DFT results

With r²SCAN, we obtain for the gallium germanide Ga7Ge2 in C2/m a formation enthalpy of 0.0 eV atom⁻¹.